According to DFT (r2SCAN), hexagonal Hf<sub>4</sub>GaAsN<sub>2</sub> (P-6m2, no. 187) has a DOS near E<sub>F</sub> (about ±0.4 eV) of 0.285 states/eV per atom.

At the DFT-PBEsol level, a Pd dopant on a Pt site in cubic Ti<sub>3</sub>Pt (Pm-3n, no. 223) (1 out of 8) shows a DOS near E<sub>F</sub> (about ±0.4 eV) of 1.223 states/eV per atom.

According to DFT (r2SCAN), Y4Ni3RuGa (Cm) has a DOS near E<sub>F</sub> (about ±0.4 eV) of 0.704 states/eV per atom and an excess enthalpy over a mechanical mixture of C2/m Y<sub>4</sub>Ni<sub>4</sub>Ga and C2/m Y<sub>4</sub>Ru<sub>4</sub>Ga of -18.65 meV atom⁻¹.

According to DFT (r2SCAN), a neutral Sc interstitial in MgScSe2 (P-3m1) (36-atom cell) has a DOS near E<sub>F</sub> (about ±0.4 eV) of 0.418 states/eV per atom.

At the DFT-PBEsol level, a P dopant on a N site (5-fold site) in tetragonal Nb<sub>4</sub>N<sub>5</sub> (I4/m, no. 87) (1 out of 20) shows a DOS near E<sub>F</sub> (about ±0.4 eV) of 0.262 states/eV per atom.

According to DFT (r2SCAN), an Ag dopant on a Co site in L10 CoPt (P4/mmm, no. 123) (1 out of 16) has a DOS near E<sub>F</sub> (about ±0.4 eV) of 0.777 states/eV per atom, a spin polarisation near the Fermi level of -62.17 %, a net spin magnetic moment per cell of 37.22 μB and a largest local spin magnetic moment μ<sub>spin</sub> of 2.211 μB.

According to hybrid DFT (HSE06), triclinic AgSnF<sub>6</sub> (P-1, no. 2) has a DOS near E<sub>F</sub> (about ±0.4 eV) of 0.318 states/eV per atom.

At the DFT (r2SCAN) level, hexagonal SrMgCu<sub>2</sub> (P6<sub>3</sub>/mmc, no. 194) shows a DOS near E<sub>F</sub> (about ±0.4 eV) of 0.443 states/eV per atom.

According to vdW-DF-cx, neutral O at an interstitial site in hexagonal Mg<sub>14</sub>SiSb (P-6m2, no. 187) (32 atoms per supercell) has a DOS near E<sub>F</sub> (about ±0.4 eV) of 0.338 states/eV per atom.

According to HISS, a Hg dopant on an Al site (site 8 of 15) in orthorhombic Co<sub>4</sub>Al<sub>13</sub> (Pnnm, no. 58) (1 out of 78) has a DOS near E<sub>F</sub> (about ±0.4 eV) of 0.212 states/eV per atom.

According to DFT-PBEsol, a Fe dopant on a Ta site in trigonal tantalum disilicide (P3<sub>1</sub>12, no. 151) (1 out of 9) has a DOS near E<sub>F</sub> (about ±0.4 eV) of 0.321 states/eV per atom.

At the DFT (r2SCAN) level, a Pb dopant on a Ni site in delta-Al<sub>3</sub>Ni<sub>2</sub> (P-3m1, no. 164) (1 out of 12) shows a DOS near E<sub>F</sub> (about ±0.4 eV) of 0.212 states/eV per atom.

According to hybrid DFT (HSE06), monoclinic Ta<sub>11</sub>Ru (C2/m, no. 12) has a DOS near E<sub>F</sub> (about ±0.4 eV) of 0.845 states/eV per atom.

At the vdW-DF-cx level, monoclinic MnRuBi<sub>4</sub> (P2/m, no. 10) shows a DOS near E<sub>F</sub> (about ±0.4 eV) of 0.672 states/eV per atom, a spin polarisation near the Fermi level of -21.51 % and a largest local spin magnetic moment μ<sub>spin</sub> of 3.616 μB.

According to hybrid DFT (HSE06), neutral H at an interstitial site in tetragonal In<sub>5</sub>GaS<sub>8</sub> (I-4, no. 82) (28 atoms per supercell) has a DOS near E<sub>F</sub> (about ±0.4 eV) of 0.192 states/eV per atom.

At the DFT (LDA) level, orthorhombic Sr<sub>2</sub>Ag (Pnma, no. 62) shows a DOS near E<sub>F</sub> (about ±0.4 eV) of 0.797 states/eV per atom.

According to DFT (r2SCAN), tetragonal SrMo<sub>2</sub>Si<sub>2</sub>C (P4/mmm, no. 123) has a DOS near E<sub>F</sub> (about ±0.4 eV) of 0.424 states/eV per atom.

At the optB88-vdW level, a neutral Cu-on-Y antisite defect in hexagonal Y<sub>2</sub>Ni<sub>3</sub>Cu (P6<sub>3</sub>/mmc, no. 194) (36 atoms per supercell) shows a DOS near E<sub>F</sub> (about ±0.4 eV) of 0.602 states/eV per atom.

At the r²SCAN+SOC level, In substituting for Zn (site 1 of 2) in Au8AgZn5 (I-4) (1 in 10) shows a DOS near E<sub>F</sub> (about ±0.4 eV) of 0.271 states/eV per atom.

At the AM05 level, a neutral Mg-on-Ni antisite defect in rhombohedral Mg<sub>4</sub>NiCu<sub>2</sub> (R-3m, no. 166) (28 atoms per supercell) shows a DOS near E<sub>F</sub> (about ±0.4 eV) of 0.364 states/eV per atom.

At the DFT (r2SCAN) level, a neutral Fe-on-Pt antisite defect in tetragonal FePt<sub>2</sub>Ni (P4/mmm, no. 123) (32 atoms per supercell) shows a DOS near E<sub>F</sub> (about ±0.4 eV) of 0.620 states/eV per atom, a spin polarisation near the Fermi level of -57.50 %, a net spin magnetic moment per cell of 43.46 μB and a largest local spin magnetic moment μ<sub>spin</sub> of 3.439 μB.

According to DFT (r2SCAN), monoclinic Pt<sub>2</sub>Se<sub>3</sub>Te (Pm, no. 6) has a DOS near E<sub>F</sub> (about ±0.4 eV) of 0.276 states/eV per atom.

According to DFT-PBEsol, a neutral Hf vacancy (3-fold site) in monoclinic Hf<sub>4</sub>SiC<sub>2</sub> (P2<sub>1</sub>/m, no. 11) (28 atoms per supercell) has a DOS near E<sub>F</sub> (about ±0.4 eV) of 0.449 states/eV per atom.

According to hybrid DFT (HSE06), trigonal Rh<sub>2</sub>Pt (P-3m1, no. 164) has a DOS near E<sub>F</sub> (about ±0.4 eV) of 1.047 states/eV per atom.